Simulation summary

## the gas-phase ion-pair formation e⁻ + GeH(vinyl) → GeH⁺ + C2H3⁻ + e⁻
r2SCAN-D4//ωB97X-D3(BJ) results
remark: not checked against measurements
thermochemical threshold E_th(0 K): 10.51 eV

## decomposition of surface-bound CH2OH to surface-bound CH2 and OH on silicon-terminated TaSi2(10-12)
optB88-vdW//rev-vdW-DF2 results
remark: not checked against measurements; the surface itself rearranges
surface reaction energy ΔE, each adsorbate in its own cell: -1.22 eV

## vacancy-compensated La-doped Pca2₁ Hf0.5Zr0.5O2, La on 6.25% of cation sites and vacancies on 1.56% of O sites, zero stress, single Hf15Zr15La2O63 SQS cell, homogeneous polarization switching with polar and spacer layers interchanged
PBEsol results
remark: the same calculation in r2SCAN+rVV10 missed its lab check; real films switch at far lower fields
intrinsic coercive field for forward switching, from the steepest slope of the energy path: 10.3 MV/cm
intrinsic switching field from the maximum slope of the energy path, backward: 4.7 MV/cm

## Σ7 (321)[-111] symmetric tilt grain boundary in CsCl-type NiAl
r2SCAN results
minimum Al-Al distance: 2.64 Å
d_min(Al-Ni): 2.34 Å
minimum Ni-Ni distance: 2.56 Å

## organosilicate glass (SiCOH) with two methyl groups to three Si (modelled as Si27C18O45H54), one CO molecule, at one cell's bottleneck, centred 1.86 Å from the nearest atom of the undisturbed glass, closest contact C to H 2.44 Å, at the transition state
r2SCAN+rVV10 results
remark: the glass is a bond-switching model
atoms-in-molecules (AIM) net molecular charge: -0.02 e
molecular bond distance d_mol: 1.137 Å
displacement of the most displaced atom of the amorphous host: 1.33 Å
ΔE_strain of the amorphous host: 0.21 eV

## macedonite (lead titanium oxide), In-on-Pb substitution (In_{Pb})
HSE06 results
remark: the host's gap is unsure; not checked against measurements
(+1/-1) defect level above the top of the valence band: 2.05 eV
(+1/-1) defect level below the bottom of the conduction band: 1.10 eV

## germanium [Fd-3m, no. 227], Hf_Ge at the (111) intrinsic stacking fault, charge state 0, relative to its bulk site
PBEsol on rescaled r2SCAN geometries (VASP) results
remark: not checked against measurements
E_site at d = 0.4 Å from the fault center (hexagonal layer): -0.240 eV
E_site at d = 2.9 Å from the fault center (hexagonal layer): -0.177 eV

## LaClBr + Cl channel of gas-phase LaCl2Br dissociation
PBE0-D3(BJ)//ωB97X-D3(BJ) results
remark: not checked against measurements
bond strength (BDE, 0 K): 5.25 eV